{"compound": "interstitial N atom in the subsurface layers of the Co/Si-terminated CoSi(100) slab", "system": "N adlayer at 5.1 at./nm² (4 at./cell), most weakly held atom buried at its energetically preferred site 2.15–4.3 Å down, rest of the layer still on the surface", "method": "r2SCAN+rVV10 on rescaled rev-vdW-DF2 geometries", "remark": "the same calculation in rev-vdW-DF2 missed its lab check on pure metals; the slab may have a lower magnetic state; reference state: metastable, as a structure with two adatoms bonded lies lower", "relative energy vs. surface N [eV]": 2.23}
{"compound": "MnP-type RhSi(011), Si termination, with N in a subsurface interstitial site", "system": "b < a < c, N adlayer at 5.1 nm⁻² (4/cell), most weakly held adatom, most stable site in the 2.15–4.3 Å depth range, coadsorbed atoms left on the surface", "method": "RPBE on rescaled rev-vdW-DF2 geometries", "remark": "the same calculation in rev-vdW-DF2 missed its lab check on pure metals; reference state: metastable, as a structure with another adatom moved lies lower", "relative energy vs. surface N [eV]": 0.93}
{"compound": "subsurface N interstitial at the Al-terminated NiAl(100) surface", "system": "N coverage 10.6 atoms/nm² (7 per cell), most weakly bound atom at its most stable subsurface site within 2.15 Å of the surface, the rest staying adsorbed", "method": "r2SCAN+rVV10 on rescaled rev-vdW-DF2 geometries", "remark": "the same calculation in rev-vdW-DF2 missed its lab check on pure metals; metastable, as a structure with another adatom moved lies lower", "relative energy vs. surface N [eV]": 1.98}
{"compound": "N in a subsurface interstice of the Mo/Si-terminated tetragonal MoSi2(110) slab", "system": "N adlayer at 5.6 at./nm² (3 at./cell), most weakly held atom buried at its energetically preferred site 2.15–4.3 Å down, rest of the layer still on the surface", "method": "BEEF-vdW on rescaled rev-vdW-DF2 geometries", "remark": "the same calculation in rev-vdW-DF2 missed its lab check on pure metals", "relative energy vs. surface N [eV]": 2.91}